Compound & Space group & Case & Theory & Remark & Result \\
\hline
Cu3AsS4 & P-43m & point defect Cd_{Cu}, 1 out of 12 & MN12-L & - & DOS within ~0.4 eV of EF 0.232 states/eV per atom \\
GaAl4PAs4 (100) surface & Imm2 & 6.0 Å slab & hybrid DFT (HSE06) & - & average nearest-neighbor distance 2.404 Å; height difference between the highest and lowest nuclei in the film 4.456 Å; smallest interatomic separation 2.322 Å \\
Nb6CP2 (110) surface & C2/m & 6.3 Å slab & SevenNet-l3i5 (machine-learned potential) & - & E_surf 2.4 J m-2 \\
Ca2Zn4In3Ga & P-4m2 & neutral Ga-on-In antisite (5-fold site), 30-atom cell, from the pure elements & r2SCAN+D3(BJ)-ATM & doubtful: it includes the strain energy of another functional's geometry & E_form -0.2 eV \\
Zr2RuZn (110) surface & P4/mmm & 11.5 Å slab & r2SCAN+D3(BJ)-ATM & - & E_surf 2.0 J m-2 \\
MoRh3Al2 & P4/mmm & - & DFT (PBEsol) & - & bulk elastic modulus 240 GPa \\
Al3PAs2 (010) surface & Imm2 & 11.9 Å slab & DFT (r2SCAN) & - & theoretical VBM–CBM gap 1.5 eV \\
IrPt2S6 & C2/m & - & rev-vdW-DF2 & - & average volume per atom 19 A^3/atom \\
RhPt3 (111) surface & Pm-3m & 6.7 Å slab & hybrid DFT (HSE06) & - & theoretical VBM–CBM gap 0.0 eV \\
ScTaCo2Bi2 & Pmn21 & (010) surface, 8.6 Å film & hybrid DFT (HSE06) & - & theoretical minimum vertical band gap 0.556 eV \\
Li4CaBi2 & C2/m & - & DFT (PBEsol) & - & cell length a 8.219 Å; b lattice parameter 4.752 Å; unit-cell edge length c 8.579 Å; theoretical density 5.080 g/cc; average nearest-neighbor distance 2.870 Å; average distance d_avg from Ca to the 14 nearest atoms 3.413 Å \\
Ni2Cu2Al3 & I4mm & - & DFT (PBEsol) & - & theoretical VBM–CBM gap 0.0 eV \\
ordered Zr1.5Ti1.5Au & Pmm2 & neutral point defect V_{Au} (site 2 of 2), 32-site supercell, all Δμ = 0 relative to the elemental phases & DFT (r2SCAN) & - & E_form 4.3 eV \\
Ti4SnTe8 & F-43m & (001) surface, 11.2 Å film & DFT (r2SCAN) & - & DOS within ~0.2 eV of EF 0.412 states/eV per atom; DOS spin polarization near EF 78.09 %; highest spin magnetic moment among all atomic sites 0.954 Bohr magnetons \\
V3Ni5 & Pbam & point defect Fe_{V} (next to 8 Ni and 4 V), 1 out of 12 & DFT (PBEsol) & doubtful: the average over energy may be far from the value at the Fermi level itself, and can even change the other way & DOS within ~0.4 eV of EF 0.998 states/eV per atom \\
Nb3VN4 (11-20) surface & P3m1 & 6.2 Å slab & HSE12+SOC & - & conduction band minimum below the vacuum level 3.6 eV \\